| formula | symmetry | case | theory | remark | result |
|---|---|---|---|---|---|
| zinc-blende CdTe | F-43m | Sb on Cd's site, net spin 1 μB at charge +2 and 0 μB at charge +1 | DD-r2SCAN | - | ΔQ (+2/+1) 3.11 amu^½ Å; maximum ionic displacement between the +2 and +1 charge states 0.09 Å |
| gallium on the silicon site near the interface of a-SiO2 on a-InGaZnO4 | - | layer: amorphous SiO2, distance from interface 1: 0.1 Å, bonded atoms: 4 O | HSE | one site in one model; involves a charge at which the stack's own anions bond to each other; not converged with the cell's size; this method missed its lab check; includes rebonding | ΔQ (+1/0) 10.8 amu^½ Å |
| argutite (germania) | - | germanium-site silver (AgGe), μ_tot(q = 0) = 1 μB, μ_tot(q = -1) = 2 μB | HSE | - | ΔQ (0/-1) 1.10 amu^½ Å; maximum ionic displacement between the 0 and -1 charge states 0.09 Å |
| diamond cubic silicon | No. 227 | carbon–antimony complex (CSi–SbSi), μ_tot(q = 0) = 1 μB, μ_tot(q = -1) = 0 μB | HSE | - | ΔQ (0/-1) 1.62 amu^½ Å; maximum ionic displacement between the 0 and -1 charge states 0.31 Å |
| HfSiO4 | I41/amd | Ni on Hf's site, net spin 2 μB at charge -2 and 1 μB at charge -3 | HISS | - | ΔQ (-2/-3) 2.95 amu^½ Å; maximum ionic displacement between the -2 and -3 charge states 0.32 Å |
| α-Al2O3 | R-3c | interstitial Mo, net spin 1 μB at charge +1 and 0 μB at charge 0 | HSE | - | ΔQ (+1/0) 0.98 amu^½ Å; maximum ionic displacement between the +1 and 0 charge states 0.07 Å |
| Ga vacancy near the SiO2/GaN(1-100) interface | - | depth 4.3 Å in GaN from interface 2, 4 N nearest neighbours | HSE | one site in one model; the defect moves or rebonds away from this site; not converged with the cell's size; this method missed its lab check; includes rebonding | ΔQ (+3/0) 14.7 amu^½ Å |
| wurtzite GaN | P63mc | Fe on Ga's site next to a vacancy of N, net spin 5 μB at charge +3 and 4 μB at charge +2, in a metastable form at charge +2 | HSE | - | ΔQ (+3/+2) 4.79 amu^½ Å; maximum ionic displacement between the +3 and +2 charge states 0.55 Å |
| alpha-quartz silicon dioxide | No. 154 | fluorine–vacancy complex (FO–VO), spin magnetic moments of 0 and 1 μB in charge states +3 and +2, respectively, metastable in charge state +2 | r²SCAN | one charge is never the lowest (negative U); the pair isn't bound at some charges; an unsure charge correction | ΔQ (+3/+2) 9.29 amu^½ Å; maximum ionic displacement between the +3 and +2 charge states 1.01 Å |
| O-vacancy defect near the interface of an amorphous ZrO2 film on amorphous SiO2 | - | distance to interface 2 = 0.3 Å, in a-SiO2, nearest neighbors 1 × Si, 2 × Zr | HSE | one site in one model; includes a wider rearrangement of the stack; this method missed its lab check; includes rebonding | ΔQ (+2/0) 15.0 amu^½ Å |
| wurtzite AlN | P63mc | S on N's site next to a vacancy of Al, net spin 3 μB at charge +1 and 2 μB at charge 0 | HISS | the spin is unsure | ΔQ (+1/0) 1.18 amu^½ Å; maximum ionic displacement between the +1 and 0 charge states 0.11 Å |
| In_P close to the Al2O3–InP(001) interface, InP In-terminated | - | 1.1 Å into the InP from interface 2, the lower cation-terminated (001) face of InP against Al2O3, at a site bonded to 4 In | HSE | one site in one model; includes a wider rearrangement of the stack; this method missed its lab check; includes rebonding | ΔQ (+4/+2) 17.7 amu^½ Å |
| zinc-blende boron arsenide | - | boron-site chromium (CrB), μ_tot(q = +1) = 2 μB, μ_tot(q = 0) = 3 μB | HISS | may be a broken-symmetry spin state | ΔQ (+1/0) 2.64 amu^½ Å; maximum ionic displacement between the +1 and 0 charge states 0.19 Å |
| near-interface Ga vacancy in a pseudomorphic Al0.25Ga0.75N/GaN(0001) heterostructure | - | distance 4.2 Å into the Al0.25Ga0.75N from interface 1, Ga-face GaN(0001) against Al0.25Ga0.75N, site coordinated by 4 N | HSE | one site in one model; the defect moves or rebonds away from this site; not converged with the cell's size; this method missed its lab check; includes rebonding | ΔQ (+3/0) 11.6 amu^½ Å |
| Si vacancy near the nitrided SiO2/4H-SiC interfaces on both polar faces | - | 0.6 Å into the 4H-SiC from interface 1, the Si face, (0001), of 4H-SiC against nitrided SiO2, at a site bonded to 3 C + 1 N | HSE | one site in one model; the defect moves or rebonds away from this site; this method missed its lab check; includes rebonding | ΔQ (0/-2) 12.4 amu^½ Å |
| anatase TiO2 | I41/amd | Al on Ti's site, net spin 2 μB at charge +1 and 1 μB at charge 0 | DD-r2SCAN | the same atoms are lower as another defect | ΔQ (+1/0) 2.44 amu^½ Å; maximum ionic displacement between the +1 and 0 charge states 0.20 Å |
| bixbyite yttria | - | yttrium-site vanadium, 6-fold O-coordinated Y site, mean distance 2.28 Å, total magnetic moment 1 μB for q = +1 and 2 μB for q = 0 | HSE | - | ΔQ (+1/0) 1.60 amu^½ Å; maximum ionic displacement between the +1 and 0 charge states 0.19 Å |
| beta-silicon nitride | No. 176 | silicon–hydrogen complex (Si_N–H_i), 3-fold Si-coordinated N site, mean distance 1.74 Å, total magnetic moment 0 μB for q = 0 and 1 μB for q = -1 | DD-r2SCAN | one charge is never the lowest (negative U) | ΔQ (0/-1) 3.41 amu^½ Å; maximum ionic displacement between the 0 and -1 charge states 1.16 Å |
| zinc-blende Si0.5Ge0.5 | - | phosphorus–vacancy complex (PSi–VSi), ordered alloy, total magnetic moment 1 μB for q = 0 and 2 μB for q = -1 | DD-r2SCAN | the spin is unsure; the same atoms are lower as another defect | ΔQ (0/-1) 2.52 amu^½ Å; maximum ionic displacement between the 0 and -1 charge states 0.25 Å |
| cubic C (carbon) | No. 227 | rhenium at a substitutional site (ReC), μ_tot(q = +1) = 2 μB, μ_tot(q = 0) = 1 μB | DD-r2SCAN | - | ΔQ (+1/0) 0.19 amu^½ Å; maximum ionic displacement between the +1 and 0 charge states 0.01 Å |
| monoclinic HfO2 | P21/c | Ba on Hf's site next to Ta on Hf's site, net spin 0 μB at charge +1 and 1 μB at charge 0 | r²SCAN | one charge is never the lowest (negative U) | ΔQ (+1/0) 4.91 amu^½ Å; maximum ionic displacement between the +1 and 0 charge states 0.46 Å |
| beta-Ga2O3 | C2/m | S on O's site, on the O site with 3 Ga neighbours at a mean 1.91 Å, net spin 1 μB at charge +1 and 0 μB at charge 0 | HSE | one charge is never the lowest (negative U) | ΔQ (+1/0) 2.51 amu^½ Å; maximum ionic displacement between the +1 and 0 charge states 0.21 Å |
| H interstitial close to the Ge(001)/Al2O3 interface | - | d = 3.9 Å into Ge from interface 1, upper Al2O3/Ge(001) face, 2-fold Ge coordination for q = +1, 1-fold for q = -1 | HSE | one site in one model; a metastable level; this method missed its lab check; includes rebonding | ΔQ (0/-1) 9.1 amu^½ Å |
| monoclinic zirconium dioxide | No. 14 | zirconium-site gold (AuZr), spin magnetic moments of 1 and 0 μB in charge states -2 and -3, respectively, metastable in charge state -2 | r²SCAN | it has rearranged away from the named sites | ΔQ (-2/-3) 16.59 amu^½ Å; maximum ionic displacement between the -2 and -3 charge states 1.10 Å |
| O interstitial near the amorphous Al2O3/monolayer MoS2 interface | - | charge-dependent bonding (+1: 2 Al + 1 O, -2: 3 Al), 5.5 Å within a-Al2O3 from interface 1 | HSE06+D3(BJ) | one site in one model; not converged with the cell's size; its depth differs with its charge; this method missed its lab check; includes rebonding | ΔQ (0/-2) 21.2 amu^½ Å |
| an O vacancy near the interface of amorphous SiO2 on monolayer MoS2 | - | 5.1 Å into the amorphous SiO2 from interface 1, at a site bonded to 2 Si | HSE06+D3(BJ) | one site in one model; a metastable level; not converged with the cell's size; this method missed its lab check; includes rebonding | ΔQ (+2/+1) 12.4 amu^½ Å |
| zinc-blende InP | F-43m | Ru on In's site, net spin 1 μB at charge 0 and 2 μB at charge -1 | DD-r2SCAN | - | ΔQ (0/-1) 2.57 amu^½ Å; maximum ionic displacement between the 0 and -1 charge states 0.11 Å |
| O-vacancy defect close to the Al2O3 (amorphous)/SnO(001) heterointerface | - | layer: amorphous Al2O3, distance from interface 2: 6.1 Å, bonded atoms: 3 Al | HSE06+D3(BJ) | one site in one model; one charge is only metastable; a lower structure may be missing; this method missed its lab check; includes rebonding | ΔQ (+2/+1) 8.1 amu^½ Å |
| Ga vacancy near the Al2O3/In0.5Ga0.5As(110) interface | - | 1.0 Å into the In0.5Ga0.5As from interface 1, the upper (110) face of In0.5Ga0.5As against Al2O3, site bonded to 3 As + 1 O | HSE | one site in one model; one charge is only metastable; the defect moves or rebonds away from this site; includes a wider rearrangement of the stack; not converged with the cell's size; this method missed its lab check; includes rebonding | ΔQ (+3/+1) 16.2 amu^½ Å |
| 4H-silicon carbide | No. 186 | ruthenium in an interstitial position (Ru_i), μ_tot(q = +2) = 0 μB, μ_tot(q = +1) = 1 μB | HSE | - | ΔQ (+2/+1) 0.99 amu^½ Å; maximum ionic displacement between the +2 and +1 charge states 0.09 Å |
| silicon on the hafnium site near the interface of a-HfO2 on a-In3GaZn2O8 | - | layer: amorphous In3GaZn2O8, distance from interface 1: 0.2 Å, bonded atoms: 6 O | HSE | one site in one model; a metastable level; the glass itself may hold the carrier; involves a charge at which the stack's own anions bond to each other; not converged with the cell's size; this method missed its lab check; includes rebonding | ΔQ (+2/+1) 10.7 amu^½ Å |
| sinoite (disilicon dinitride oxide) | - | silicon-site iron (FeSi), μ_tot(q = +1) = 3 μB, μ_tot(q = 0) = 4 μB | HSE | the spin is unsure | ΔQ (+1/0) 1.13 amu^½ Å; maximum ionic displacement between the +1 and 0 charge states 0.11 Å |